First-principles data

Within ωB97M-V//r2SCAN+rVV10 with a CCSD(T) cluster correction, the etch step (*O)3Si(OH) + HF(g) + MeOH(g) → (*O)3SiF + CH3OH(g) + H2O(g) (HF replacing OH, with MeOH as the proton's relay) on a-SiO₂, surface OH number density = 4.1 per nm² (Si site with initial Si–O bond lengths of 1.59, 1.61, 1.64 and 1.65 Å, cell area 1.45 nm²) (remark: not checked against measurements; one patch of a glass that a learned potential made; one site of one small amorphous model; the surface is metastable, as it has a lower form) is found to have a ΔE_co-ads of the two molecules prior to reaction (negative means binding) of -1.29 eV, a reaction energy from the separated reactants to the separated products of -0.12 eV and a ΔE from separated reactants to adsorbed products, prior to desorption of -0.91 eV.
Within rev-vdW-DF2//r2SCAN+rVV10, the etch step (*Si)2SiF2 + HF(g) + NH3(g) → (*Si)SiF3 + *SiH + NH3(g) (HF breaking the Si-Si back bond, with NH3 as the proton's relay; once the site has reacted with 1 HF) on Si(111) whose top-layer Si atoms each carry one H (surface unit cell of 1.15 nm²) (remark: not checked against measurements) is found to have a ΔE_co-ads of the two molecules prior to reaction (negative means binding) of -0.93 eV, a reaction energy from the separated reactants to the separated products of -1.07 eV, a ΔE from separated reactants to adsorbed products, prior to desorption of -1.25 eV and an energy of the desorbed gaseous product relative to its adsorbed state of 0.18 eV.